First-principles data

r2SCANh gives AgGa$_{15}$O$_{48}$Y$_{16}$ [P$\bar{1}$] (remark: the magnetic order is undecided) a net magnetic moment μ of 0.03 μ_B/atom.
r2SCAN+rVV10 predicts that Hf$_{2}$Si$_{3}$Te [Cmcm] has a mean surface energy of the equilibrium morphology of 0.54 J/m^2, a proportion of the equilibrium particle surface occupied by the dominant facet type of 76 %, an equilibrium crystal shape (ECS) flatness of 6.29, an elongation ratio of the Wulff shape of 1.09, an equilibrium crystal shape (ECS) sphericity Ψ of 0.55 and a formation energy of a 5 nm nanoparticle of -0.561 eV atom⁻¹.
r²SCAN predicts that Au$_{3}$Rh$_{4}$Ti$_{6}$ [I4/mmm] has a heat of formation of -0.64 eV atom⁻¹.
r²SCAN gives the (10-11) surface of NbAs [P-6m2] a specific surface energy of 1.92 J/m^2.